Simulation summary

[r2SCAN+rVV10] hydroxylated (-111) surface of monoclinic HfO2 with 2.3 terminal and 2.3 bridging OH groups per nm², surface Hf atom (bonded to 6 O, and to Cl of the adsorbate; 1.9 Å below the adsorbate-free surface's top heavy atom; one of 2 alike) beside intact adsorbed WCl6, coverage 0.76 per nm² (remark: at best metastable, as a reacted form is lower; a bond of the surface opens): shortest Hf–O bond length = 2.01 angstrom, largest bonded Hf–O distance = 2.30 angstrom, hafnium–chlorine bond distance to the adsorbate = 2.79 angstrom